Simulation summary

DFT-HSE06 gives C12H12Cl2N4O4Pd [Cc] a calculated least direct gap of 3.20 eV and a calculated band gap with spin-orbit coupling of 3.11 eV.

DFT-r2SCAN gives half-Heusler BiPtEr an elastic constant (C11) of 163 GPa, an elastic constant (C12) of 71.3 GPa and an elastic constant (C44) of 48.7 GPa.

DFT-r2SCAN gives La2Ir2Pt2P3 [I-4m2] a mean interband ε2 from 800 to 2500 nm of 15.

r²SCAN+rVV10 gives ReRbCsO4 [I-4] an energy of formation of -1.9 eV/atom.